Relaxed structures from a DFT study of the etch step (*Ge)(*GeF)(*Si)SiF → the surface without it + SiF2(g) (SiF2 leaving, with its neighbour's F; once the site has reacted with 1 F2) on bare Si0.5Ge0.5(100), with buckled dimers (p(2×2))

They can include metastable forms, forms that only their symmetry keeps from distorting, and reference structures, such as a clean host or a free molecule. Many lattices were held, and may come from another functional. Learned potentials proposed many of the starting structures, and made any amorphous part.

A slab (28 Ge, 16 H and 28 Si atoms), relaxed in r2SCAN+rVV10 with the first 32 atoms held:
72
Lattice="11.0667 0 0 0 11.0667 0 0 0 22.5" pbc="T T F"
H 3.598 0.842 6.015
H 9.121 0.841 6.005
H 4.704 1.916 6.021
H 10.257 1.954 6.036
H 0.807 3.582 6.037
H 6.372 3.599 6.016
H 1.93 4.685 6.029
H 7.483 4.721 6.046
H 9.133 6.326 6.044
H 3.584 6.371 6
H 4.724 7.489 6.036
H 10.237 7.505 6.044
H 0.831 9.102 6.049
H 6.342 9.119 6.042
H 1.928 10.234 6.016
H 7.467 10.225 6.018
Ge 2.767 0 6.959
Ge 8.3 0 6.959
Si 0 2.767 6.959
Ge 5.533 2.767 6.959
Ge 2.767 5.533 6.959
Si 8.3 5.533 6.959
Si 0 8.3 6.959
Si 5.533 8.3 6.959
Si 1.383 1.383 8.343
Ge 6.917 1.383 8.343
Si 4.15 4.15 8.343
Ge 9.683 4.15 8.343
Si 1.383 6.917 8.343
Si 6.917 6.917 8.343
Ge 4.15 9.683 8.343
Ge 9.683 9.683 8.343
Si 2.708 2.832 9.67
Si 0.045 5.526 9.704
Ge 5.544 5.517 9.727
Ge 2.772 8.254 9.746
Si 8.238 8.327 9.685
Si 5.538 11.064 9.721
Ge 0.009 0.03 9.77
Ge 8.35 2.714 9.793
Ge 4.09 1.408 10.986
Ge 9.639 6.917 10.973
Si 1.351 4.145 11.139
Si 6.954 4.138 11.064
Si 1.419 9.677 11.058
Si 9.735 1.379 11.248
Ge 4.186 6.903 11.238
Ge 6.888 9.69 11.182
Ge 5.539 2.771 12.417
Si 8.272 5.546 12.356
Ge 11.049 8.319 12.398
Si 2.764 11.053 12.364
Si 0.046 2.765 12.579
Ge 2.729 5.491 12.631
Si 5.541 8.311 12.653
Ge 8.348 11.049 12.665
Si 1.481 1.326 13.843
Ge 9.618 4.208 13.867
Si 7.018 6.882 13.861
Si 4.063 9.749 13.855
Ge 6.997 1.525 14.049
Ge 1.457 7.083 14.027
Si 9.639 9.505 14.005
Ge 4.062 3.988 14.058
Si 0.643 10.357 14.614
Si 4.859 0.714 14.656
Si 6.19 4.841 14.652
Si 10.391 6.312 14.67
Ge 3.104 2.19 15.538
Ge 7.911 3.33 15.547
Ge 8.65 7.815 15.506
Ge 2.399 8.887 15.499

A slab (2 F, 28 Ge, 16 H and 28 Si atoms), relaxed in r2SCAN+rVV10 with the first 32 atoms held:
74
Lattice="11.0667 0 0 0 11.0667 0 0 0 22.5" pbc="T T F"
H 3.598 0.842 6.015
H 9.121 0.841 6.005
H 4.704 1.916 6.021
H 10.257 1.954 6.036
H 0.807 3.582 6.037
H 6.372 3.599 6.016
H 1.93 4.685 6.029
H 7.483 4.721 6.046
H 9.133 6.326 6.044
H 3.584 6.371 6
H 4.724 7.489 6.036
H 10.237 7.505 6.044
H 0.831 9.102 6.049
H 6.342 9.119 6.042
H 1.928 10.234 6.016
H 7.467 10.225 6.018
Ge 2.767 0 6.959
Ge 8.3 0 6.959
Si 0 2.767 6.959
Ge 5.533 2.767 6.959
Ge 2.767 5.533 6.959
Si 8.3 5.533 6.959
Si 0 8.3 6.959
Si 5.533 8.3 6.959
Si 1.383 1.383 8.343
Ge 6.917 1.383 8.343
Si 4.15 4.15 8.343
Ge 9.683 4.15 8.343
Si 1.383 6.917 8.343
Si 6.917 6.917 8.343
Ge 4.15 9.683 8.343
Ge 9.683 9.683 8.343
Si 2.708 2.823 9.67
Si 0.043 5.524 9.702
Ge 5.548 5.517 9.732
Ge 2.765 8.265 9.745
Si 8.248 8.315 9.688
Si 5.535 11.064 9.721
Ge 11.065 0.045 9.767
Ge 8.349 2.72 9.795
Ge 4.095 1.41 10.996
Ge 9.656 6.914 10.991
Si 1.41 9.695 11.049
Si 1.342 4.134 11.128
Si 6.965 4.148 11.077
Ge 4.177 6.909 11.231
Ge 6.897 9.69 11.168
Si 9.725 1.386 11.26
Si 2.729 0.015 12.365
Ge 5.535 2.787 12.417
Si 8.282 5.553 12.389
Ge 11.028 8.363 12.378
Si 0.043 2.771 12.595
Ge 2.732 5.469 12.603
Si 5.56 8.3 12.634
Ge 8.332 11.046 12.668
Si 4.113 9.78 13.81
Si 1.481 1.341 13.862
Ge 9.579 4.153 13.922
Si 7.033 6.908 13.889
Ge 1.329 6.971 13.948
Ge 6.949 1.508 14.042
Si 9.683 9.532 13.975
Ge 4.076 4.009 14.054
Si 4.805 0.754 14.688
Si 6.191 4.871 14.674
Si 10.268 6.28 14.703
Si 0.404 10.656 15.027
Ge 2.21 8.971 15.058
Ge 3.074 2.25 15.549
Ge 8.64 7.894 15.513
Ge 7.856 3.287 15.566
F 0.08 0.005 16.548
F 2.694 8.574 16.705

A slab (2 F, 28 Ge, 16 H and 28 Si atoms), relaxed in r2SCAN+rVV10 with the first 32 atoms held:
74
Lattice="11.0667 0 0 0 11.0667 0 0 0 22.5" pbc="T T F"
H 3.598 0.842 6.015
H 9.121 0.841 6.005
H 4.704 1.916 6.021
H 10.257 1.954 6.036
H 0.807 3.582 6.037
H 6.372 3.599 6.016
H 1.93 4.685 6.029
H 7.483 4.721 6.046
H 9.133 6.326 6.044
H 3.584 6.371 6
H 4.724 7.489 6.036
H 10.237 7.505 6.044
H 0.831 9.102 6.049
H 6.342 9.119 6.042
H 1.928 10.234 6.016
H 7.467 10.225 6.018
Ge 2.767 0 6.959
Ge 8.3 0 6.959
Si 0 2.767 6.959
Ge 5.533 2.767 6.959
Ge 2.767 5.533 6.959
Si 8.3 5.533 6.959
Si 0 8.3 6.959
Si 5.533 8.3 6.959
Si 1.383 1.383 8.343
Ge 6.917 1.383 8.343
Si 4.15 4.15 8.343
Ge 9.683 4.15 8.343
Si 1.383 6.917 8.343
Si 6.917 6.917 8.343
Ge 4.15 9.683 8.343
Ge 9.683 9.683 8.343
Si 2.716 2.823 9.673
Si 0.042 5.526 9.706
Ge 5.538 5.528 9.727
Ge 2.771 8.257 9.748
Si 8.241 8.317 9.687
Si 5.538 11.06 9.716
Ge 0.01 0.031 9.774
Ge 8.345 2.726 9.79
Ge 4.105 1.399 10.994
Ge 9.639 6.913 10.992
Si 1.362 4.151 11.131
Si 6.949 4.153 11.058
Si 1.422 9.681 11.068
Si 9.73 1.391 11.243
Ge 4.177 6.908 11.25
Ge 6.883 9.68 11.171
Ge 5.514 2.808 12.387
Si 8.238 5.569 12.37
Ge 11.047 8.326 12.409
Si 2.765 11.058 12.385
Si 0.062 2.763 12.566
Ge 2.724 5.484 12.643
Ge 8.351 11.039 12.637
Si 5.542 8.32 12.664
Ge 9.676 4.25 13.842
Si 1.501 1.36 13.864
Si 7.026 6.914 13.887
Si 4.026 9.706 13.888
Ge 6.876 1.423 13.97
Ge 4.135 4.012 14.012
Ge 1.432 7.071 14.038
Si 9.658 9.539 14.004
Si 0.654 10.394 14.631
Si 4.74 0.693 14.678
Si 10.352 6.367 14.708
Ge 7.726 3.428 15.104
Si 5.968 5.164 15.072
Ge 3.1 2.278 15.54
Ge 8.632 7.892 15.519
Ge 2.367 8.867 15.526
F 5.643 5.574 16.593
F 8.198 3.042 16.756

A slab (2 F, 28 Ge, 16 H and 28 Si atoms), relaxed in r2SCAN+rVV10 with the first 32 atoms held:
74
Lattice="11.0667 0 0 0 11.0667 0 0 0 22.5" pbc="T T F"
H 3.598 0.842 6.015
H 9.121 0.841 6.005
H 4.704 1.916 6.021
H 10.257 1.954 6.036
H 0.807 3.582 6.037
H 6.372 3.599 6.016
H 1.93 4.685 6.029
H 7.483 4.721 6.046
H 9.133 6.326 6.044
H 3.584 6.371 6
H 4.724 7.489 6.036
H 10.237 7.505 6.044
H 0.831 9.102 6.049
H 6.342 9.119 6.042
H 1.928 10.234 6.016
H 7.467 10.225 6.018
Ge 2.767 0 6.959
Ge 8.3 0 6.959
Si 0 2.767 6.959
Ge 5.533 2.767 6.959
Ge 2.767 5.533 6.959
Si 8.3 5.533 6.959
Si 0 8.3 6.959
Si 5.533 8.3 6.959
Si 1.383 1.383 8.343
Ge 6.917 1.383 8.343
Si 4.15 4.15 8.343
Ge 9.683 4.15 8.343
Si 1.383 6.917 8.343
Si 6.917 6.917 8.343
Ge 4.15 9.683 8.343
Ge 9.683 9.683 8.343
Si 2.711 2.825 9.672
Si 0.039 5.522 9.704
Ge 5.543 5.514 9.728
Ge 2.766 8.273 9.741
Si 8.241 8.321 9.689
Si 5.543 11.055 9.721
Ge 0.016 0.032 9.773
Ge 8.343 2.72 9.794
Ge 4.064 1.362 10.984
Ge 9.632 6.902 10.983
Si 1.356 4.145 11.133
Si 6.936 4.126 11.082
Si 1.4 9.661 11.08
Si 9.736 1.389 11.236
Ge 4.19 6.923 11.211
Ge 6.905 9.696 11.186
Ge 5.498 2.728 12.405
Si 8.257 5.529 12.386
Ge 11.009 8.316 12.4
Si 2.744 11.041 12.401
Si 0.032 2.785 12.573
Ge 2.7 5.556 12.591
Si 5.551 8.308 12.641
Ge 8.395 11.039 12.664
Si 1.372 1.267 13.831
Ge 9.638 4.231 13.893
Si 7.078 6.971 13.891
Si 4.06 9.699 13.872
Ge 7.063 1.554 14.012
Ge 4.178 4.178 13.967
Ge 1.464 7.135 14.023
Si 9.755 9.554 13.991
Si 5.035 0.561 14.647
Si 6.313 4.928 14.664
Si 10.405 6.354 14.659
Ge 3.253 2.183 15.023
Si 0.535 10.526 15.105
Ge 8.714 7.902 15.496
Ge 2.408 8.882 15.545
Ge 7.943 3.33 15.561
F 0.068 11.061 16.556
F 2.956 2.409 16.741

A slab (2 F, 28 Ge, 16 H and 28 Si atoms), relaxed in r2SCAN+rVV10 with the first 32 atoms held:
74
Lattice="11.0667 0 0 0 11.0667 0 0 0 25" pbc="T T F"
H 3.598 0.842 6.015
H 9.121 0.841 6.005
H 4.704 1.916 6.021
H 10.257 1.954 6.036
H 0.807 3.582 6.037
H 6.372 3.599 6.016
H 1.93 4.685 6.029
H 7.483 4.721 6.046
H 9.133 6.326 6.044
H 3.584 6.371 6
H 4.724 7.489 6.036
H 10.237 7.505 6.044
H 0.831 9.102 6.049
H 6.342 9.119 6.042
H 1.928 10.234 6.016
H 7.467 10.225 6.018
Ge 2.767 0 6.959
Ge 8.3 0 6.959
Si 0 2.767 6.959
Ge 5.533 2.767 6.959
Ge 2.767 5.533 6.959
Si 8.3 5.533 6.959
Si 0 8.3 6.959
Si 5.533 8.3 6.959
Si 1.383 1.383 8.343
Ge 6.917 1.383 8.343
Si 4.15 4.15 8.343
Ge 9.683 4.15 8.343
Si 1.383 6.917 8.343
Si 6.917 6.917 8.343
Ge 4.15 9.683 8.343
Ge 9.683 9.683 8.343
Si 2.719 2.821 9.673
Si 0.044 5.524 9.705
Ge 5.536 5.527 9.728
Ge 2.775 8.253 9.749
Si 8.244 8.315 9.686
Si 5.541 11.059 9.717
Ge 0.012 0.028 9.775
Ge 8.345 2.726 9.791
Ge 4.104 1.396 10.997
Ge 9.638 6.905 10.991
Si 1.365 4.148 11.128
Si 6.942 4.147 11.058
Si 1.422 9.674 11.069
Si 9.732 1.39 11.242
Ge 6.888 9.678 11.167
Ge 4.18 6.905 11.254
Ge 5.507 2.807 12.397
Si 8.233 5.563 12.366
Ge 11.049 8.315 12.409
Si 2.766 11.051 12.386
Si 0.065 2.76 12.563
Ge 2.731 5.473 12.644
Ge 8.357 11.036 12.634
Si 5.549 8.321 12.662
Ge 9.682 4.255 13.832
Si 1.505 1.356 13.862
Si 7.03 6.913 13.886
Si 4.041 9.711 13.885
Ge 6.891 1.426 13.972
Ge 4.138 4.011 14.028
Ge 1.448 7.065 14.036
Si 9.667 9.537 14
Si 0.664 10.389 14.625
Si 4.76 0.694 14.684
Si 10.368 6.366 14.699
Ge 7.736 3.435 15.098
Si 5.973 5.164 15.072
Ge 8.642 7.886 15.52
Ge 2.381 8.861 15.527
Ge 3.105 2.267 15.554
F 5.654 5.572 16.596
F 8.203 3.05 16.752

A slab (2 F, 28 Ge, 16 H and 28 Si atoms), relaxed in r2SCAN+rVV10 with the first 32 atoms held:
74
Lattice="11.0667 0 0 0 11.0667 0 0 0 25" pbc="T T F"
H 3.598 0.842 6.015
H 9.121 0.841 6.005
H 4.704 1.916 6.021
H 10.257 1.954 6.036
H 0.807 3.582 6.037
H 6.372 3.599 6.016
H 1.93 4.685 6.029
H 7.483 4.721 6.046
H 9.133 6.326 6.044
H 3.584 6.371 6
H 4.724 7.489 6.036
H 10.237 7.505 6.044
H 0.831 9.102 6.049
H 6.342 9.119 6.042
H 1.928 10.234 6.016
H 7.467 10.225 6.018
Ge 2.767 0 6.959
Ge 8.3 0 6.959
Si 0 2.767 6.959
Ge 5.533 2.767 6.959
Ge 2.767 5.533 6.959
Si 8.3 5.533 6.959
Si 0 8.3 6.959
Si 5.533 8.3 6.959
Si 1.383 1.383 8.343
Ge 6.917 1.383 8.343
Si 4.15 4.15 8.343
Ge 9.683 4.15 8.343
Si 1.383 6.917 8.343
Si 6.917 6.917 8.343
Ge 4.15 9.683 8.343
Ge 9.683 9.683 8.343
Si 5.534 0.004 9.717
Si 2.728 2.823 9.671
Si 0.031 5.53 9.707
Ge 5.538 5.526 9.733
Ge 2.779 8.249 9.748
Si 8.244 8.303 9.687
Ge 0.015 0.026 9.767
Ge 8.343 2.728 9.794
Ge 4.109 1.406 11.022
Ge 9.617 6.889 11.024
Si 6.943 4.147 11.072
Si 1.375 4.162 11.102
Si 1.421 9.669 11.06
Ge 6.876 9.672 11.137
Si 9.737 1.385 11.227
Ge 4.18 6.902 11.259
Si 8.197 5.541 12.44
Ge 11.054 8.308 12.406
Si 2.763 11.041 12.384
Si 0.096 2.761 12.513
Ge 5.519 2.839 12.458
Ge 2.72 5.472 12.641
Ge 8.352 11.011 12.585
Si 5.55 8.335 12.65
Si 1.506 1.372 13.833
Ge 9.739 4.175 13.87
Si 6.995 6.933 13.926
Si 4.034 9.706 13.884
Ge 6.973 1.375 14.014
Ge 1.448 7.072 14.042
Si 9.651 9.54 13.966
Ge 4.126 4.04 14.069
Si 4.779 0.703 14.608
Si 10.356 6.35 14.643
Si 0.627 10.426 14.575
Ge 7.56 3.603 14.822
Si 5.448 5.697 15.225
Ge 3.122 2.24 15.526
Ge 8.664 7.883 15.501
Ge 2.327 8.917 15.512
F 4.322 6.811 15.582
F 5.911 5.329 16.717

A slab (2 F, 28 Ge, 16 H and 28 Si atoms), relaxed in r2SCAN+rVV10 with the first 32 atoms held:
74
Lattice="11.0667 0 0 0 11.0667 0 0 0 25" pbc="T T F"
H 3.598 0.842 6.015
H 9.121 0.841 6.005
H 4.704 1.916 6.021
H 10.257 1.954 6.036
H 0.807 3.582 6.037
H 6.372 3.599 6.016
H 1.93 4.685 6.029
H 7.483 4.721 6.046
H 9.133 6.326 6.044
H 3.584 6.371 6
H 4.724 7.489 6.036
H 10.237 7.505 6.044
H 0.831 9.102 6.049
H 6.342 9.119 6.042
H 1.928 10.234 6.016
H 7.467 10.225 6.018
Ge 2.767 0 6.959
Ge 8.3 0 6.959
Si 0 2.767 6.959
Ge 5.533 2.767 6.959
Ge 2.767 5.533 6.959
Si 8.3 5.533 6.959
Si 0 8.3 6.959
Si 5.533 8.3 6.959
Si 1.383 1.383 8.343
Ge 6.917 1.383 8.343
Si 4.15 4.15 8.343
Ge 9.683 4.15 8.343
Si 1.383 6.917 8.343
Si 6.917 6.917 8.343
Ge 4.15 9.683 8.343
Ge 9.683 9.683 8.343
Si 5.535 0.005 9.719
Si 2.731 2.822 9.676
Si 0.03 5.532 9.709
Ge 5.539 5.526 9.732
Ge 2.777 8.25 9.747
Si 8.242 8.301 9.684
Ge 0.015 0.028 9.766
Ge 8.346 2.725 9.793
Ge 4.126 1.416 11.033
Ge 9.624 6.903 11.024
Si 1.366 4.154 11.104
Si 6.959 4.16 11.068
Si 1.432 9.684 11.058
Ge 6.869 9.662 11.136
Si 9.732 1.378 11.229
Ge 4.173 6.897 11.256
Si 8.213 5.554 12.438
Ge 11.062 8.328 12.4
Si 2.773 11.052 12.391
Si 0.085 2.754 12.521
Ge 5.544 2.856 12.463
Ge 2.712 5.464 12.637
Si 5.538 8.329 12.65
Ge 8.347 10.995 12.582
Si 1.495 1.363 13.837
Ge 9.695 4.136 13.88
Si 6.985 6.926 13.92
Si 4.003 9.672 13.897
Ge 6.942 1.328 14.013
Ge 1.406 7.048 14.022
Si 9.636 9.525 13.972
Ge 4.119 4.034 14.066
Si 4.746 0.665 14.616
Si 10.322 6.305 14.648
Si 0.608 10.415 14.58
Ge 7.508 3.549 14.827
Si 5.433 5.693 15.219
Ge 3.115 2.233 15.525
Ge 8.651 7.864 15.5
Ge 2.288 8.882 15.509
F 4.312 6.812 15.575
F 5.9 5.327 16.71

A slab (2 F, 28 Ge, 16 H and 28 Si atoms), relaxed in r2SCAN+rVV10 with the first 32 atoms held:
74
Lattice="11.0667 0 0 0 11.0667 0 0 0 25" pbc="T T F"
H 3.598 0.842 6.015
H 9.121 0.841 6.005
H 4.704 1.916 6.021
H 10.257 1.954 6.036
H 0.807 3.582 6.037
H 6.372 3.599 6.016
H 1.93 4.685 6.029
H 7.483 4.721 6.046
H 9.133 6.326 6.044
H 3.584 6.371 6
H 4.724 7.489 6.036
H 10.237 7.505 6.044
H 0.831 9.102 6.049
H 6.342 9.119 6.042
H 1.928 10.234 6.016
H 7.467 10.225 6.018
Ge 2.767 0 6.959
Ge 8.3 0 6.959
Si 0 2.767 6.959
Ge 5.533 2.767 6.959
Ge 2.767 5.533 6.959
Si 8.3 5.533 6.959
Si 0 8.3 6.959
Si 5.533 8.3 6.959
Si 1.383 1.383 8.343
Ge 6.917 1.383 8.343
Si 4.15 4.15 8.343
Ge 9.683 4.15 8.343
Si 1.383 6.917 8.343
Si 6.917 6.917 8.343
Ge 4.15 9.683 8.343
Ge 9.683 9.683 8.343
Si 2.714 2.824 9.677
Si 0.051 5.521 9.702
Ge 5.533 5.533 9.726
Ge 2.761 8.269 9.75
Si 8.239 8.315 9.692
Si 5.539 11.051 9.719
Ge 0.013 0.028 9.777
Ge 8.354 2.721 9.783
Ge 4.09 1.382 10.985
Si 6.945 4.142 11.037
Ge 9.635 6.891 10.975
Si 1.36 4.15 11.142
Si 1.409 9.677 11.091
Si 9.737 1.39 11.24
Ge 4.163 6.914 11.241
Ge 6.89 9.678 11.19
Ge 5.517 2.805 12.364
Si 8.237 5.535 12.362
Ge 11.012 8.308 12.41
Si 2.76 11.055 12.411
Ge 8.325 0.024 12.648
Si 0.048 2.772 12.582
Ge 2.741 5.487 12.66
Si 5.521 8.305 12.679
Si 7.009 6.854 13.83
Si 1.525 1.407 13.881
Ge 9.589 4.167 13.904
Si 4.053 9.736 13.913
Ge 6.94 1.553 14.015
Ge 4.197 4.011 13.995
Ge 1.428 7.075 14.036
Si 9.666 9.595 13.969
Si 0.677 10.429 14.628
Si 4.838 0.717 14.683
Si 10.377 6.26 14.674
Ge 7.419 3.757 15.176
Ge 8.651 7.821 15.358
Ge 2.362 8.886 15.525
Ge 3.182 2.289 15.587
F 6.969 10.306 16.452
F 5.749 8.176 16.648
Si 7.072 8.891 17.289

A slab (28 Ge, 16 H and 27 Si atoms), relaxed in r2SCAN+rVV10 with the first 32 atoms held:
71
Lattice="11.0667 0 0 0 11.0667 0 0 0 25" pbc="T T F"
H 3.598 0.842 6.015
H 9.121 0.841 6.005
H 4.704 1.916 6.021
H 10.257 1.954 6.036
H 0.807 3.582 6.037
H 6.372 3.599 6.016
H 1.93 4.685 6.029
H 7.483 4.721 6.046
H 9.133 6.326 6.044
H 3.584 6.371 6
H 4.724 7.489 6.036
H 10.237 7.505 6.044
H 0.831 9.102 6.049
H 6.342 9.119 6.042
H 1.928 10.234 6.016
H 7.467 10.225 6.018
Ge 2.767 0 6.959
Ge 8.3 0 6.959
Si 0 2.767 6.959
Ge 5.533 2.767 6.959
Ge 2.767 5.533 6.959
Si 8.3 5.533 6.959
Si 0 8.3 6.959
Si 5.533 8.3 6.959
Si 1.383 1.383 8.343
Ge 6.917 1.383 8.343
Si 4.15 4.15 8.343
Ge 9.683 4.15 8.343
Si 1.383 6.917 8.343
Si 6.917 6.917 8.343
Ge 4.15 9.683 8.343
Ge 9.683 9.683 8.343
Si 2.738 2.806 9.685
Si 0.061 5.509 9.711
Ge 5.514 5.55 9.72
Ge 2.755 8.279 9.744
Si 8.251 8.295 9.693
Si 5.547 11.059 9.714
Ge 0.002 0.033 9.76
Ge 8.314 2.746 9.793
Ge 4.12 1.371 11.022
Ge 9.642 6.876 11.007
Si 1.401 4.149 11.135
Si 6.875 4.147 11.064
Si 1.384 9.675 11.074
Si 9.724 1.403 11.204
Ge 4.152 6.924 11.235
Ge 6.922 9.691 11.164
Si 8.21 5.488 12.387
Ge 11.022 8.302 12.422
Si 2.761 11.026 12.378
Si 0.041 2.782 12.52
Ge 5.512 2.767 12.486
Si 5.498 8.364 12.643
Ge 8.39 11.057 12.629
Ge 2.779 5.466 12.665
Si 7.272 7.193 13.652
Si 1.433 1.331 13.787
Ge 9.614 4.146 13.893
Si 4.015 9.739 13.903
Ge 7.007 1.465 14.011
Ge 1.479 7.073 14.022
Si 9.801 9.646 13.958
Ge 4.551 4.465 14.146
Ge 3.487 2.322 14.604
Si 10.404 6.286 14.576
Si 5.022 0.515 14.914
Si 0.641 10.55 15.014
Ge 7.554 3.576 15.205
Ge 8.752 7.889 15.366
Ge 2.402 8.84 15.561

A slab (28 Ge, 16 H and 27 Si atoms), relaxed in r2SCAN+rVV10 with the first 32 atoms held:
71
Lattice="11.0667 0 0 0 11.0667 0 0 0 25" pbc="T T F"
H 3.598 0.842 6.015
H 9.121 0.841 6.005
H 4.704 1.916 6.021
H 10.257 1.954 6.036
H 0.807 3.582 6.037
H 6.372 3.599 6.016
H 1.93 4.685 6.029
H 7.483 4.721 6.046
H 9.133 6.326 6.044
H 3.584 6.371 6
H 4.724 7.489 6.036
H 10.237 7.505 6.044
H 0.831 9.102 6.049
H 6.342 9.119 6.042
H 1.928 10.234 6.016
H 7.467 10.225 6.018
Ge 2.767 0 6.959
Ge 8.3 0 6.959
Si 0 2.767 6.959
Ge 5.533 2.767 6.959
Ge 2.767 5.533 6.959
Si 8.3 5.533 6.959
Si 0 8.3 6.959
Si 5.533 8.3 6.959
Si 1.383 1.383 8.343
Ge 6.917 1.383 8.343
Si 4.15 4.15 8.343
Ge 9.683 4.15 8.343
Si 1.383 6.917 8.343
Si 6.917 6.917 8.343
Ge 4.15 9.683 8.343
Ge 9.683 9.683 8.343
Si 2.714 2.825 9.677
Si 0.054 5.518 9.704
Ge 5.535 5.529 9.73
Si 8.24 8.313 9.688
Si 5.538 11.055 9.716
Ge 0.011 0.031 9.774
Ge 8.35 2.723 9.789
Ge 2.766 8.264 9.753
Ge 4.096 1.387 10.985
Ge 9.633 6.891 10.973
Si 1.365 4.148 11.148
Si 6.943 4.141 11.052
Si 1.409 9.679 11.081
Si 9.736 1.388 11.244
Ge 4.169 6.908 11.25
Ge 6.894 9.682 11.176
Ge 5.509 2.807 12.389
Si 8.237 5.54 12.372
Ge 11.016 8.314 12.397
Si 2.753 11.062 12.397
Si 0.04 2.776 12.585
Ge 8.34 11.062 12.648
Ge 2.755 5.473 12.669
Si 5.536 8.315 12.669
Si 7.112 6.965 13.827
Si 1.516 1.399 13.877
Ge 9.58 4.173 13.918
Si 4.041 9.729 13.889
Ge 6.941 1.504 14.028
Ge 4.22 4.021 14.045
Ge 1.394 7.045 14.013
Si 9.653 9.546 13.985
Si 0.664 10.416 14.608
Si 4.806 0.717 14.657
Si 10.319 6.296 14.67
Ge 7.394 3.716 15.159
Ge 8.637 7.858 15.539
Ge 2.339 8.865 15.481
Ge 3.167 2.271 15.589

A slab (28 Ge, 16 H and 27 Si atoms), relaxed in r2SCAN+rVV10 with the first 32 atoms held:
71
Lattice="11.0667 0 0 0 11.0667 0 0 0 25" pbc="T T F"
H 3.598 0.842 6.015
H 9.121 0.841 6.005
H 4.704 1.916 6.021
H 10.257 1.954 6.036
H 0.807 3.582 6.037
H 6.372 3.599 6.016
H 1.93 4.685 6.029
H 7.483 4.721 6.046
H 9.133 6.326 6.044
H 3.584 6.371 6
H 4.724 7.489 6.036
H 10.237 7.505 6.044
H 0.831 9.102 6.049
H 6.342 9.119 6.042
H 1.928 10.234 6.016
H 7.467 10.225 6.018
Ge 2.767 0 6.959
Ge 8.3 0 6.959
Si 0 2.767 6.959
Ge 5.533 2.767 6.959
Ge 2.767 5.533 6.959
Si 8.3 5.533 6.959
Si 0 8.3 6.959
Si 5.533 8.3 6.959
Si 1.383 1.383 8.343
Ge 6.917 1.383 8.343
Si 4.15 4.15 8.343
Ge 9.683 4.15 8.343
Si 1.383 6.917 8.343
Si 6.917 6.917 8.343
Ge 4.15 9.683 8.343
Ge 9.683 9.683 8.343
Si 2.708 2.825 9.678
Si 0.065 5.508 9.715
Ge 5.539 5.524 9.728
Ge 2.769 8.26 9.749
Si 8.241 8.312 9.683
Si 5.526 11.064 9.711
Ge 0.009 0.03 9.774
Ge 8.35 2.726 9.788
Ge 4.082 1.385 10.985
Ge 9.633 6.888 10.969
Si 6.918 4.113 11.056
Si 1.406 9.669 11.073
Si 9.744 1.4 11.239
Si 1.39 4.154 11.178
Ge 4.168 6.895 11.245
Ge 6.908 9.704 11.158
Ge 5.461 2.797 12.399
Si 8.225 5.517 12.361
Ge 11.025 8.292 12.392
Si 2.731 11.057 12.392
Ge 8.345 0.012 12.64
Si 0.033 2.785 12.595
Si 5.505 8.355 12.639
Ge 2.831 5.434 12.716
Si 7.254 7.167 13.68
Si 1.522 1.417 13.89
Ge 9.527 4.16 13.926
Si 9.681 9.569 13.945
Si 4.02 9.742 13.888
Ge 6.924 1.488 14.022
Ge 1.426 7.024 14.013
Ge 4.441 4.127 14.163
Si 10.343 6.269 14.64
Si 0.691 10.435 14.617
Si 4.801 0.715 14.667
Ge 7.312 3.673 15.207
Ge 8.682 7.878 15.479
Ge 2.34 8.856 15.487
Ge 3.204 2.313 15.554

A slab (28 Ge, 16 H and 27 Si atoms), relaxed in r2SCAN+rVV10 with the first 32 atoms held:
71
Lattice="11.0667 0 0 0 11.0667 0 0 0 25" pbc="T T F"
H 3.598 0.842 6.015
H 9.121 0.841 6.005
H 4.704 1.916 6.021
H 10.257 1.954 6.036
H 0.807 3.582 6.037
H 6.372 3.599 6.016
H 1.93 4.685 6.029
H 7.483 4.721 6.046
H 9.133 6.326 6.044
H 3.584 6.371 6
H 4.724 7.489 6.036
H 10.237 7.505 6.044
H 0.831 9.102 6.049
H 6.342 9.119 6.042
H 1.928 10.234 6.016
H 7.467 10.225 6.018
Ge 2.767 0 6.959
Ge 8.3 0 6.959
Si 0 2.767 6.959
Ge 5.533 2.767 6.959
Ge 2.767 5.533 6.959
Si 8.3 5.533 6.959
Si 0 8.3 6.959
Si 5.533 8.3 6.959
Si 1.383 1.383 8.343
Ge 6.917 1.383 8.343
Si 4.15 4.15 8.343
Ge 9.683 4.15 8.343
Si 1.383 6.917 8.343
Si 6.917 6.917 8.343
Ge 4.15 9.683 8.343
Ge 9.683 9.683 8.343
Si 2.725 2.819 9.675
Si 0.042 5.518 9.715
Ge 5.526 5.539 9.729
Ge 2.737 8.296 9.734
Si 8.252 8.283 9.699
Si 5.54 11.052 9.746
Ge 0.01 0.037 9.757
Ge 8.36 2.724 9.776
Ge 4.104 1.412 11.032
Si 6.945 4.128 11.028
Ge 9.609 6.845 11.034
Si 1.384 4.151 11.128
Si 1.396 9.71 11.089
Si 9.754 1.39 11.219
Ge 4.122 6.939 11.2
Ge 6.894 9.627 11.189
Ge 5.501 2.886 12.413
Ge 11.007 8.309 12.384
Si 2.761 11.058 12.426
Si 8.217 5.463 12.452
Si 0.103 2.745 12.552
Ge 2.749 5.506 12.634
Ge 8.343 11.062 12.586
Si 5.506 8.252 12.67
Si 1.642 1.513 13.912
Ge 6.953 1.486 13.948
Ge 9.664 4.057 13.923
Si 6.578 6.465 13.903
Si 4.054 9.707 13.902
Si 9.739 9.657 13.941
Ge 4.447 4.398 14.039
Ge 1.338 7.035 13.961
Si 4.825 0.728 14.621
Ge 8.72 7.486 14.573
Si 0.81 10.496 14.579
Si 10.508 6.025 14.981
Ge 7.636 3.514 15.205
Ge 2.336 8.833 15.43
Ge 3.342 2.466 15.531
